Calculated properties

Crystal & Symmetry & System & Theory & Result \\
\hline
Ca$_{2}$Sn$_{3}$O$_{8}$ & C2/m, #12 & +2% uniaxial strain along [010] & HSE06+BSE & refractive index at λ = 589 nm from the Bethe–Salpeter equation 1.955 \\
Mg$_{2}$HfZn$_{3}$ & P4/mmm, #123 & - & MS2 & electronic density of states near the Fermi level (within about 0.2 eV) 0.371 states/eV per atom \\